First-principles data

At the rev-vdW-DF2 level, the band of the Si-O stretch of OH bonded to Si (mixed with the bend of OH bonded to Si; motion of the slab's own bonds; the lower in wavenumber of 2 such; 3 modes per cell) at the reacting site before the step Sn-O-H* + HfCl4 → Sn-O-HfCl3* + HCl (earlier: SnCl4 binds at O-H and loses Cl as HCl, then H2O replaces the grafted group's Cl with OH, releasing HCl (three times)) on α-cristobalite SiO2(101) with 4.9 single silanols per nm² (1.6 nm² cell) (remark: not checked against measurements) shows an IR intensity per cell with the field normal to the surface of 300 km/mol. At the r2SCAN on HSE06 geometries level, Si on Al's site next to Zn on Al's site in wurtzite AlN (P63mc) (charge +1, spin 1/2, about C1 symmetry, nucleus: N with 3 Al at 1.85 to 1.89 Å and 1 Zn at 1.95 Å, 3.28 Å from the atom with the most spin) (remark: in a test radical the isotropic part was over 25% off the all-electron value) shows a ¹⁴N Fermi contact hyperfine constant of 4.59 MHz and a ¹⁴N dipolar HFCC A_dip (A∥ = A_iso + 2A_dip) of 4.13 MHz. According to PBEsol, the band of the wag of NH2 bonded to Hf (mixed with the bend of NH bonded to Hf and Si; one mode per cell) at the reacting site after the step N-H* + N-Hf(NH2)3* → (N)2Hf(NH2)2* + NH3 (earlier: HfCl4 binds at N-H and loses Cl as HCl, then NH3 replaces the grafted group's Cl with NH2, releasing HCl (three times)) on β-Si3N4(0001) with 6.0 NH2 and 6.0 NH per nm² (1.5 nm² cell) (remark: such values missed their lab check in r2SCAN+rVV10; the product may have lower forms; less sure, as it couples to atoms that were held) has a band position (harmonic approximation) of 429 cm-1. According to PBEsol on HSE06 geometries, the Sn–Si complex (Sn_Hf–Si_Hf) in monoclinic HfO2 (charge -1, spin 1/2, about C1 symmetry, nucleus: Hf with 7 O at 2.05 to 2.26 Å, 4.02 Å from the atom with the most spin) (remark: this charge is never the stable one; the isotropic part lacks core polarization) has an isotropic component of the ¹⁷⁷Hf hyperfine tensor of 11.7 MHz and an axial part (A∥ − A_iso)/2 of the ¹⁷⁷Hf hyperfine tensor of 1.28 MHz. At the r²SCAN level, a substitutional Tc impurity at the Mg site (Tc_Mg) in MgO (μ_tot(q = +3) = 2 μB, μ_tot(q = +2) = 3 μB) (remark: one charge would lose its carrier to a band; this method missed its lab check) shows a charge-state transition level (3+/2+) referenced to the VBM of -0.38 eV and a charge-state transition level (3+/2+) under the CBM of 6.07 eV. According to PBEsol on rescaled r2SCAN geometries, an unsupported 0.63-nm-thick nanosheet with (01-12) faces, made of Al3Pt2 (P-3m1) (number of atomic layers: 9, T: 300 K, transport axis: [01-1-1]) (remark: not checked against measurements) has a ballistic conductance per unit width at E − EF = -0.2 eV of 4.08 G₀/nm, a ballistic conductance per unit width at E − EF = -0.1 eV of 3.84 G₀/nm, a ballistic conductance per unit width at E − EF = +0.1 eV of 2.72 G₀/nm and a ballistic conductance per unit width at E − EF = +0.2 eV of 2.43 G₀/nm. At the r²SCAN level, an interstitial O defect in the near-interface region of an amorphous Al2O3/bixbyite In2O3(001) stack (2.7 Å into the amorphous Al2O3 from interface 2, bonded to 1 Al + 1 In + 1 O at charge +2, bonded to 3 Al at charge -2) (remark: one site in one model; a metastable level in HSE06; the glass itself may hold the carrier; its depth differs with its charge; the same calculation in HSE06 missed its lab check) shows a +1/0 transition level above the VBM of bixbyite In2O3 of 0.48 eV. At the PBEsol on HSE06 geometries level, the Hf–Cl complex (Hf_Al–Cl_O) in sapphire (Al2O3) (charge +1, spin 1/2, about C1 symmetry, nucleus: Al with 6 O at 1.81 to 1.99 Å, 3.19 Å from the atom with the most spin) (remark: the isotropic part lacks core polarization) shows a ²⁷Al Fermi contact coupling A_iso of 15.6 MHz and a ²⁷Al dipolar hyperfine coupling b (A∥ = a_iso + 2b) of 0.73 MHz. According to DD-PBE0 + transition-state theory with r2SCAN prefactors, V_O + H, one H captured by an O vacancy, in amorphous InGaSnZnO (In:Ga:Sn:Zn = 2:1:1:2) (site-averaged) (remark: a learned potential made the glass; not checked against measurements) has a log10 rate constant (s⁻¹) at 100 °C for M–H → M′–H transfer over the lowest barrier, q = +1 of -6.6, a log10 rate constant (s⁻¹) at 250 °C for M–H → M′–H transfer over the lowest barrier, q = +1 of -0.8 and a log10 rate constant (s⁻¹) at 400 °C for M–H → M′–H transfer over the lowest barrier, q = +1 of 2.5. At the HSE06 level, the Ti–Al complex (Ti_Hf–Al_Zr) in ordered Hf0.5Zr0.5O2 (Pc) (polar orthorhombic phase, Hf and Zr in alternate (001) planes, charge 0, spin 1/2, about C1 symmetry, nucleus: Zr with 7 O at 2.03 to 2.30 Å, 3.69 Å from the atom with the most spin) (remark: a lower, rearranged state exists; the isotropic part lacks core polarization) shows a ⁹¹Zr anisotropic hyperfine coupling constant b (A∥ = a + 2b) of 0.13 MHz. According to PBEsol, Mg at the symmetric [1-100] tilt grain boundary with (11-22) boundary plane in hcp Ru (1 solute atom per 0.95 nm²) (remark: the same calculation in r2SCAN missed its lab check) has a minimum segregation energy over all sites, relative to a substitutional site in bulk Ru (negative if bound) of -0.50 eV. According to optB86b-vdW on r2SCAN geometries, In on Al's site in AuAl2 (Fm-3m) (remark: not checked against measurements) has a heat of solution of indium (references: bulk In and bulk Al) of 0.71 eV.